DFT results

1. SrPtGa₃ (I4mm, no. 107), (1 0 0) slab, 10.9 Å film: r²SCAN+SOC (remark: doubtful) density of states within about 0.2 eV of the Fermi energy 0.474 states/eV per atom
2. Hf₄VC₅ (R3̄m, no. 166): r2SCAN meta-GGA density of states within about 0.4 eV of the Fermi energy 0.247 states/eV per atom
3. Rh₂Pt₃ (I4/mmm, no. 139): HISS theoretical band gap 0.0 eV
4. ZrSe₅ (Cmcm, no. 63), two-dimensional (2D) nanosheet, 2 layers: DFT-LDA (remark: doubtful) E_vac − EF 5.3 eV